Within r²SCAN+SOC, the titanium tin antimonide Ti6SnSb2 (P-62m) is found to have an atomic volume of 19.0 A^3/atom.
Within HSE06, the vanadium tin oxide V6Sn2O (Fm-3m) is found to have an atomic volume of 13.6 A^3/atom.
FeMn4 (I4/m) was studied in HISS (remark: not the ground state; doubtful), where its atomic volume equals 10.4 A^3/atom.
Within PBEsol, the strontium copper oxide SrCu2O2 (I4_1/amd) (-2% uniaxial strain along [001]) is found to have an atomic volume of 14.4 A^3/atom.